DFT results

P substituting for Cu at the (211) twin boundary in θ-CuAl2, 1.36 solute atoms per nm² / r2SCAN meta-GGA (remark: not checked against measurements; may include another fault beside the boundary) / ΔE_seg, most stable site, referenced to the like site in bulk CuAl2 (negative for binding) -0.21 eV